DFT results

formula; symmetry; case; functional; remark; result
AuCd4; I4/m, no. 87; -; r2SCAN meta-GGA; -; near-Fermi-level density of states (DOS, window half-width ≈ 0.2 eV) 0.347 states/eV per atom
Ce3LuTe2SeS; Pm, no. 6; -; DFT-LDA; -; "near-Fermi-level density of states (DOS, window half-width ≈ 0.2 eV) 3.077 states/eV per atom; electron spin polarization in an energy window around EF 70.98 %; largest single-site spin moment (m_max) 0.815 μB"
Co3Cu5; P4/mmm; -; PBEsol+SOC; -; "near-Fermi-level density of states (DOS, window half-width ≈ 0.2 eV) 0.906 states/eV per atom; largest single-site spin moment (m_max) 1.603 μB; highest atom-resolved orbital moment mL in absolute value 0.094 μB"
PdCuSn4; P4/mmm; +0.75% uniaxial strain along [001]; HSE06 hybrid DFT; -; "near-Fermi-level density of states (DOS, window half-width ≈ 0.2 eV) 0.331 states/eV per atom; E_strained − E_unstrained 0.350 meV atom⁻¹; uniaxial stress (tension positive) 0.740 GPa"
MoGaOF2; P4/mmm, no. 123; -; r2SCAN meta-GGA; -; "near-Fermi-level density of states (DOS, window half-width ≈ 0.2 eV) 0.541 states/eV per atom; electron spin polarization in an energy window around EF -41.73 %"
Tl2AsBi; I-42d; -; BEEF-vdW; -; near-Fermi-level density of states (DOS, window half-width ≈ 0.2 eV) 0.175 states/eV per atom
NiSiP2; P-4m2; -1% biaxial strain in the (001) plane; GAM; -; "near-Fermi-level density of states (DOS, window half-width ≈ 0.2 eV) 0.387 states/eV per atom; average vF 4.717 10⁵ m/s; E_strained − E_unstrained 1.551 meV atom⁻¹; ⟨σ∥⟩ (tension positive) -1.496 GPa"
Sn4CSi3; Amm2, no. 38; -1% (001) biaxial strain; r2SCAN meta-GGA; -; "near-Fermi-level density of states (DOS, window half-width ≈ 0.2 eV) 0.074 states/eV per atom; E_strained − E_unstrained 1.839 meV atom⁻¹; ⟨σ∥⟩ (tension positive) -1.185 GPa"
YbMn2Ge2; I4/mmm, no. 139; -1.6% (001) biaxial strain; DFT (PBEsol); "not the ground state; doubtful: two programs disagree under PBEsol"; near-Fermi-level density of states (DOS, window half-width ≈ 0.2 eV) 0.630 states/eV per atom
TiCoCuIr; F-43m, no. 216; -; DFT (PBEsol); -; "near-Fermi-level density of states (DOS, window half-width ≈ 0.2 eV) 1.427 states/eV per atom; average vF 1.655 10⁵ m/s; electron spin polarization in an energy window around EF -30.09 %; largest single-site spin moment (m_max) 1.232 μB"
Sc4Rh3Cu; P4/mmm, no. 123; -; vdW-DF3-opt1; -; near-Fermi-level density of states (DOS, window half-width ≈ 0.2 eV) 0.484 states/eV per atom
1T-TiSe2; -; uniaxially strained by +0.75% along [1-100]; vdW-DF; -; "near-Fermi-level density of states (DOS, window half-width ≈ 0.2 eV) 0.274 states/eV per atom; average vF 2.636 10⁵ m/s; E_strained − E_unstrained 0.399 meV atom⁻¹; uniaxial stress (tension positive) 0.692 GPa"
Ca2Co3NiSi4; C222, no. 21; fixed Yb2Co3NiSi4 cell; r2SCAN meta-GGA; -; near-Fermi-level density of states (DOS, window half-width ≈ 0.2 eV) 0.469 states/eV per atom
Hf3Co2Cu2; I4/mmm; at 3 GPa; DFT (PBEsol); -; "near-Fermi-level density of states (DOS, window half-width ≈ 0.2 eV) 0.833 states/eV per atom; electron spin polarization in an energy window around EF -27.89 %"
ordered ZnGa0.5Al0.5; C2/m, no. 12; +1.2% (001) biaxial strain; HSE06 hybrid DFT; doubtful: the k-mesh, or the interpolation on it, may be too coarse; "near-Fermi-level density of states (DOS, window half-width ≈ 0.2 eV) 0.288 states/eV per atom; average vF 14.16 10⁵ m/s"
Co4Ga3Pb; R-3m, no. 166; -; DFT (PBEsol); -; "near-Fermi-level density of states (DOS, window half-width ≈ 0.2 eV) 0.676 states/eV per atom; polycrystalline shear modulus in the Voigt-Reuss-Hill approximation 46.57 GPa; polycrystalline Young's modulus (Hill) 125.9 GPa; elastic stiffness constant C11 275.3 GPa; elastic stiffness constant C12 119.8 GPa; elastic stiffness constant C13 107.2 GPa"